Within r2SCAN, a (110) slab of MoW5 (space group C2/m, #12) (6.0-Å-thick slab) is found to have a surface energy of 4.05 J m-2.

A chlorine dopant on a tellurium site (ClTe) in TiTe (titanium(II) telluride) (space group Pnma, #62) (substituted fraction x = 1/16) was studied in HSE06, where its D(E) averaged from about 0.4 eV below to about 0.4 eV above EF equals 0.414 states/eV per atom.

The (11-20) surface of SrMgZn2Ge2 (space group P-3m1) (6.4 Å film) was studied in HSE06, where its work function φ equals 4.08 eV.

Within r2SCAN, a neutral francium-site vacancy (VFr) in Cl6Fr2Mo (space group Fm-3m, #225) (supercell of 36 atoms) (remark: doubtful: the cells may differ in a second way, such as a distortion that only some of them made, so their differences needn't come from the stated change) is found to have a D(E) averaged from about 0.4 eV below to about 0.4 eV above EF of 0.357 states/eV per atom.

Within PBEsol, chalcopyrite silver indium ditelluride is found to have a computed electronic gap between occupied and empty levels of 0.079 eV.

A neutral arsenic-site vacancy (VAs) (site 3 of 3) in As3B6PSb2 (space group P3m1, #156) (supercell of 48 atoms) was studied in HSE06, where its computed electronic gap between occupied and empty levels equals 0.000 eV.

Within GFN1-xTB (tight binding), MoNb3S7Se (space group R3m, #160) is found to have a D(E) averaged from about 0.4 eV below to about 0.4 eV above EF of 0.707 states/eV per atom.

FeHf2LiO6 (space group R3, #146) was studied in PBEsol+SOC, where its maximum atom-resolved spin moment equals 3.996 μ_B and its maximum on-site orbital magnetic moment (absolute value) equals 0.016 μ_B.

Ag2HgO4 (space group I41/a, #88) was studied in PBEsol, where its V/N equals 12.7 Å³/atom.

The (001) surface of Hf2TiO6 (space group P42/mnm) (9.4 Å film) was studied in HISS, where its computed lowest direct band-gap energy E_dir equals 5.202 eV.

Within HSE06, Ag4Fe5Ni (space group Pmmm, #47) is found to have a computed band gap of 0.00 eV.

Within HSE12, the (100) surface of CoAg3Cu2 (space group C2/m) (8.2 Å film) (remark: doubtful: it includes the strain energy of another functional's geometry) is found to have a surface energy of 1.13 J m-2.